First-principles data

formula, symmetry, method, remark, highest-frequency Γ mode without LO–TO splitting [cm^-1]
HfNbO₆Pb₂, P4/mmm, SevenNet-l3i5 (machine-learned potential), without LO-TO splitting, 623